Within RPBE, the (110) surface of Pa in I4/mmm is found to have a hydrogen adsorption energy calculated with the RPBE functional of -0.43 eV, a DFT-RPBE OH adsorption energy of -1.187 eV and a RPBE adsorption energy difference ΔE_H − ΔE_OH of 0.76 eV. The (110) surface of zinc-blende GaBi in F-43m was studied in RPBE (remark: relaxed again to a volume 9% larger than its try's), where its hydrogen adsorption energy calculated with the RPBE functional equals 0.69 eV.